Simulation summary

Fe4Li5Si6O20 (P1, #1)
functional: r²SCAN+U
G: 29 GPa
Young's modulus: 78 GPa